* Sr3Co2O5 [Immm]: PBE+U unit-cell parameter a 3.557 angstrom, lattice constant b 3.836 angstrom, cell length c 21.44 angstrom
* YSc4N5 [C2/m], -1.5% biaxial strain in the (010) plane: GGA-PBE unit-cell parameter a 10.63 angstrom, lattice constant b 3.277 angstrom, cell length c 7.861 angstrom, density ρ 4.720 g/cm³, mean nearest-neighbour distance 2.221 angstrom, d_min(Y–first shell) 2.331 angstrom